Simulation summary

ZrTiZnGa (space group I-4m2), -2.4% biaxial strain in the (001) plane by PBEsol+DMFT => largest long-lived d-shell local moment in the paramagnetic state 0.294 μB, maximum short-time (τ = 0) d-shell moment 1.676 μB, mass enhancement factor 1.178
rhombohedral RbIBr₆ (space group R3̄m) by LAK (remark: doubtful: it relaxed to a cell whose proportions differ from the given one's by over 8%) => electron band mass 0.26 mₑ
trigonal PbCuF₆ (space group P3̄) by SevenNet-0 (machine-learned potential) (remark: doubtful: it relaxed to a cell whose proportions differ from the given one's by over 8%) => bulk modulus B 15 GPa
orthorhombic MnRuLaSi₂ (space group F222) by DFT (r2SCAN) => average volume per atom 17.9 Å³ per atom
orthorhombic ordered Ga₀.₅In₀.₅P₀.₅As₀.₅ (space group Pmm2), under 0.5 GPa by DFT (r2SCAN) => calculated Eg 0.76 eV
InGaS2 (space group P3m1), on the lattice of InGaSe2 by TASK => calculated Eg 1.72 eV
cubic GaMn₂Ti (space group Fm3̄m) by r2SCAN-L (remark: doubtful) => average volume per atom 13.1 Å³ per atom
Hf3TaSiGe (space group Ama2) by PET-OMat-S (machine-learned potential) => Voigt–Reuss–Hill shear modulus 98.57 GPa, Young's modulus (Voigt–Reuss–Hill average) 242.0 GPa, maximum phonon frequency at Γ (simulation cell) 347.5 cm⁻¹, ΔE vs. C2 order -3.253 meV/atom, Hill-averaged Poisson ratio 0.228, longitudinal sound speed in the polycrystalline material 4.763 km/s
trigonal VNbTaN₃ (space group P3m1), +0.5% isotropic strain within the (0001) plane by DFT (r2SCAN) => ε⊥ (normal to the (0001) plane) -0.163 %
Cs2AgCoCl6 (space group P-3m1) by TASK (remark: doubtful) => harmonic average of the effective mass of holes over crystal directions 4.172 mₑ
cubic InFe₇N₂ (space group Fm3̄m), +1.5% isotropic strain within the (001) plane by DFT-PBEsol (remark: doubtful) => net magnetic moment μ 1.38 μB/atom
triclinic Al₃ZnAsTe₄ (space group P1) by r2SCANh => calculated Eg 2.54 eV
Ca2Hf2ZrO8 (space group C2/m) by MACE-MPA-0 (machine-learned potential) (remark: without LO-TO splitting) => highest optical phonon frequency at Γ 626 cm⁻¹
orthorhombic C₁₃H₆F₃I₂N (space group P2₁2₁2₁), under 2 GPa by r2SCAN+D3(BJ) => harmonic average of the effective mass of holes over crystal directions 1.386 mₑ
Pb4SnS3Se2 (space group I4/mmm), at 4 GPa by B3LYP => calculated Eg 0.79 eV
hexagonal Co₃Re (space group P6₃/mmc) by WC => calculated Eg 0.00 eV